DFT results

compound	space group	system	method	remark	result
TaNbGe4	C2/m	(110) surface, 9.4 Å film	DFT-HSE06	-	density of states within about 0.2 eV of the Fermi level 0.419 states/eV per atom
zinc-blende CdS	F-43m	Si substituting for S, 1 in 16	OFR2	doubtful: it includes the strain energy of another functional's geometry	substitution energy 4.36 eV
hexagonal Pb1 S6 Ta3	P6₃/mcm, #193	Sb incorporated on the Ta sublattice (Sb_Ta) (site 1 of 2), 1 out of 12	GAM	-	density of states within about 0.4 eV of the Fermi level 0.318 states/eV per atom
monoclinic Bi1 In2 Sb1 Te6	Pm, #6	sheet, 1 monolayer	PBEsol+D3	-	computed smallest direct gap 0.745 eV
tetragonal Ga1 La2 Sb4	P4̄m2, #115	neutral Ga-on-La antisite (Ga_La), 28 atoms per supercell, pure elements as reference	DFT-PBEsol	-	formation energy 3.35 eV
monoclinic C4 Hf5 N1	C2/m, #12	-	PET-MAD-S 1.6 (machine-learned potential)	-	volume 12.3 Å³ per atom
monoclinic Pb7 S2 Se2 Te3	C2/m, #12	neutral Pb-site vacancy (V_Pb) (site 4 of 4), 42-atom host supercell	DFT-r2SCAN	-	mean outward shift of the defect site's first shell of neighbours 0.192 Å; largest shift of a host atom 0.207 Å
VAu8	I4/mmm	(001) surface, 8.0 Å film	DFT-HSE06	not the ground state	density of states within about 0.2 eV of the Fermi level 0.318 states/eV per atom; spin polarisation near the Fermi level -0.47 %; largest spin moment on one atom 2.785 μB
tetragonal Ag4 Zn5	I4/mmm, #139	(100) slab, slab thickness = 12.4 Å	DFT (LDA)	-	density of states within about 0.2 eV of the Fermi level 0.282 states/eV per atom
orthorhombic Ga1 Ir1 Sc1	Pnma, #62	(100) slab, slab thickness = 6.3 Å	DFT-r2SCAN	-	mean distance to the nearest neighbour 2.549 Å; distance between the film's outermost nuclei 5.492 Å; shortest distance between two atoms 2.474 Å
orthorhombic Ge4 Hf2 Ta4 Ti1 V1	Amm2, #38	-	BEEF-vdW	doubtful: the cell and its end members may not have kept one structure	energy of mixing from HfTiTa2Ge2 and HfVTa2Ge2 in the I4mm structure -1.308 meV/atom
AgCuIn4	Cccm	Pd substituting for Cu, 1 in 6	r2SCAN+rVV10	doubtful	density of states within about 0.4 eV of the Fermi level 0.336 states/eV per atom
tetragonal Ba1 C2 Fe2	I4/mmm, #139	-	SG4	-	density of states within about 0.4 eV of the Fermi level 0.722 states/eV per atom
Fe7Ni	R-3m	neutral Fe vacancy (site 3 of 4), 32-atom cell	DFT-r2SCAN	-	mean outward shift of the defect site's first shell of neighbours -0.066 Å; largest shift of a host atom 0.129 Å
tetragonal F1 Nd1 S1	P4/nmm, #129	(001) slab, slab thickness = 6.8 Å	DFT-PBEsol	-	ionization potential 5.87 eV
rhombohedral Ge2 Ru3 V2	R3m, #160	(112̄0) slab, slab thickness = 6.2 Å	HISS	doubtful	electron affinity 4.40 eV
orthorhombic Ca1 Ge1 Mg1	Pnma, #62	(001) slab, slab thickness = 8.3 Å	DFT-HSE06	-	computed band gap 0.32 eV
orthorhombic Al4 Cr1 Hf1	Pmma, #51	(001) slab, slab thickness = 19.7 Å	HSE12	-	net magnetic moment 0.47 μB per atom
Ti4GaC2	Cmcm	neutral Ga-on-C antisite, 42-atom cell	DFT-HSE06	-	density of states within about 0.4 eV of the Fermi level 0.366 states/eV per atom
tetragonal Ga1 Ge1 La1 Rh2	I4mm, #107	-	BLYP	-	density of states within about 0.4 eV of the Fermi level 0.532 states/eV per atom
cubic Al1 Cu7	Fm3̄m, #225	Pb incorporated on the Al sublattice (Pb_Al), 1 out of 4	DFT-PBEsol	-	density of states within about 0.4 eV of the Fermi level 0.290 states/eV per atom
monoclinic Be1 Cd2 Mg1 Te4	Cm, #8	-	DFT-PBEsol	-	volume 30.6 Å³ per atom
La3AuGa2	P4/mmm	(110) surface, 5.3 Å film	rMS-RPBEl	doubtful: it includes the strain energy of another functional's geometry	surface energy 0.73 J/m²
Ca3Y	P4/nmm	neutral Ca vacancy (site 1 of 3), 32-atom cell	r2SCAN+SOC	-	density of states within about 0.4 eV of the Fermi level 1.219 states/eV per atom